DFT results

Task: estimate the HISS result for tetragonal EuCuGa3(100) surface in I4mm, #107 (4.2 Å thick layer) (remark: not the ground state; doubtful: it includes the strain energy of another functional's geometry).
Answer: γ_surf 1.0 J/m²

Q: What does PBEsol give for tetragonal AgCu3(110) surface in P4/mmm, #123 (3.8 Å thick layer)?
A: The γ_surf is 1.5 J/m².

Task: estimate the HSE06 result for tetragonal BaZn2AsSb(100) surface in P4/nmm, #129 (4.8 Å thick layer) (remark: doubtful: it includes the strain energy of another functional's geometry).
Answer: γ_surf 0.4 J/m²

Q: What does r2SCAN give for the (010) surface of CaLa2Pt2PdSn3 in Amm2 (13.1 Å film)?
A: The γ_surf is 1.1 J/m².